Computed values

* gaseous bis(cyclopentadienyl)osmium (OsCp2), Os atom (bonded to 10 C), free molecule: PBEsol ΔSCF on r2SCAN+rVV10 geometries (remark: its lab check passed, but lacked some of these elements; its calibration, in a metal, may not carry over; less sure for a transition metal in a compound) Os 4f7/2 core ionization energy (vacuum-level reference, calibrated using one measured peak) 56.00 eV